Computed values

With HSE03, we obtain for the Al$_{4}$NiPtRu$_{2}$ (11-20) surface in R-3m (thickness t = 10.5 Å) (remark: doubtful) a density of states within about 0.2 eV of the Fermi level of 0.281 states/eV per atom.

With MS-B86bl, we obtain for Os substituting for Fe in Nb2V3Fe in R-3m (1 in 4) (remark: doubtful: it includes the strain energy of another functional's geometry) a substitution energy of -0.90 eV.

With r2SCAN, we obtain for Ga14Se7Bi2Te12 in P1 (far pair) a lattice constant a of 10.33 Å, a lattice constant b of 11.05 Å, a lattice constant c of 11.06 Å and a shortest distance between the two Bi atoms of 5.342 Å.

Calculations on substitutional Ga on the Au site (next to 4 Ag and 8 Au) in Ag$_{4}$Au$_{5}$ in I4/mmm (on 1 of 15 sublattice sites) with r2SCAN+D3(BJ) (remark: doubtful) yield a substitution energy of 0.06 eV.